Computed values

Compound & Space group & measured & Functional & Result \\
\hline
Ca2Ti2O5Cl2 & I4/mmm, #139 & - & rev-vdW-DF2 & volumetric mass density 3.21 g/cc; energy relative to competing phases 6 meV per atom \\
RhBe & Pm-3m, #221 & density 9.036 g/cm³ (X-ray density) & DFT (PBE) & volumetric mass density 8.65 g/cc; energy relative to competing phases -220 meV per atom; cohesive energy 5.33 eV per atom; electronic density of states at the Fermi level N(EF) 0.70 per eV per atom \\